DFT results

Task: estimate the r2SCAN on HSE06 geometries result for C on Si's site next to interstitial H in α-quartz SiO2 (space group P3221) (charge 0, spin 1/2, about C1 symmetry, nucleus: O with 1 C at 1.33 Å and 1 Si at 1.60 Å, 1.33 Å from the atom with the most spin) (remark: this charge is never the stable one; in a test radical the isotropic part was over 25% off the all-electron value).
Answer: isotropic ¹⁷O HFCC -67.1 MHz and oxygen-17 anisotropic hyperfine constant b, defined by A∥ = a + 2b -15.2 MHz

Q: What does PBEsol on HSE06 geometries give for a substitutional Ni impurity at the Hf site (Ni<sub>Hf</sub>) in monoclinic HfO<sub>2</sub> (space group P2<sub>1</sub>/c) (charge -2, spin 1, about C1 symmetry, nucleus: O with 3 Hf at 2.10 to 2.18 Å and 1 Ni at 2.29 Å, 2.29 Å from the atom with the most spin)?
A: The isotropic ¹⁷O HFCC is -12.7 MHz, the oxygen-17 anisotropic hyperfine constant b, defined by A∥ = a + 2b is -3.41 MHz, the ¹⁷O quadrupolar coupling constant C<sub>Q</sub> is -0.81 MHz and the integrated spin magnetization in the atom's Voronoi volume is 0.036 electrons.